* niobium rhenium selenide (Nb3ReSe8), neutral Se vacancy (site 2 of 4) in a sheet, 36-atom supercell: hybrid DFT (HSE06) density of states within about 0.4 eV of the Fermi level 0.156 states/eV per atom, spin polarisation near the Fermi level -30.95 %, net spin moment of the cell 1.994 μB, largest spin moment on one atom 0.494 μB
* TaW3MoN5 (space group P3m1): r2SCAN+D3(BJ)-ATM density of states within about 0.4 eV of the Fermi level 0.439 states/eV per atom
* Cu2MgSbS4 (space group I-42m), Li substituting for Cu, 1/8 substitution: DFT (PBEsol) density of states within about 0.4 eV of the Fermi level 0.315 states/eV per atom
* yttrium gold silicide (YAu2Si2) (space group I4/mmm), In substituting for Si, 1/10 substitution: DFT (PBEsol) density of states within about 0.4 eV of the Fermi level 0.262 states/eV per atom
* YbPdCu4 intermetallic (space group F-43m), Y substituting for Yb, 1/4 substitution: r2SCAN+SOC (remark: doubtful: the average over energy may be far from the value at the Fermi level itself, and can even change the other way) density of states within about 0.4 eV of the Fermi level 1.481 states/eV per atom
* famatinite-type Cu3AsSe4, W substituting for Cu (site 2 of 2), 1/12 substitution: r2SCAN+SOC density of states within about 0.4 eV of the Fermi level 0.382 states/eV per atom
* Mo5B2P (space group Fmmm), C substituting for B, 1/8 substitution: hybrid DFT (HSE06) density of states within about 0.4 eV of the Fermi level 0.513 states/eV per atom
* Mg2Pt9Sn intermetallic (space group P4/mmm), neutral Pt vacancy (site 3 of 4), 24-atom supercell: vdW-DF-cx density of states within about 0.4 eV of the Fermi level 0.712 states/eV per atom